Computed values

Formula; Case; Theory; Remark; E_removal (easiest site found, any ligands from the surface) [eV]
Si0.5Ge0.5(100)-(2×1), with one H on each dimer atom, after adsorbing 3.3 HF per nm²; removal of one surface atom as SiF4(g), 1.23 nm² cell; HSE06//r²SCAN+rVV10; "not checked against measurements; a rebuilt layer, which a real surface needn't reach; an upper bound; one random arrangement of the alloy"; 1.34
surface obtained from bare rutile TiO2(110) by removing 7.8 O per nm² and incorporating 2 Cl for every O lost; removal of one surface atom as TiCl4(g), A = 1.15 nm² per surface cell; RPBE//r²SCAN+rVV10; "not checked against measurements; a rebuilt layer, which a real surface needn't reach; an upper bound; sensitive to the slab's thickness"; -1.64
Si(100)-(2×1), with one H on each dimer atom, after adsorbing 5.1 HF per nm²; removal of one surface atom as SiF4(g), 1.18 nm² cell; HSE06//r²SCAN+rVV10; "not checked against measurements; a rebuilt layer, which a real surface needn't reach; an upper bound"; 0.68
hydroxylated wurtzite ZnO(0001), with 5.6 bridging OH per nm², after adsorbing 0.9 HF per nm²; removal of one surface atom as H2O(g), 1.08 nm² cell; RPBE//r²SCAN+rVV10; "not checked against measurements; a rebuilt layer, which a real surface needn't reach; an upper bound; the polar slab has an unscreened field"; 0.88